RbSr2BiO5 (Immm) by HSE06 -> calculated smallest direct gap 2.89 eV, calculated SOC-corrected band gap 2.84 eV
Cu3AsS4 (Pmn2_1) by r2SCAN -> magnetic moment 0.00 μB/atom
Rb2Pd (Fm-3m) by r2SCAN -> calculated smallest direct gap 1.14 eV
Hg2TaNbO6 (Ima2) by r2SCAN -> calculated smallest direct gap 3.40 eV, calculated SOC-corrected band gap 3.21 eV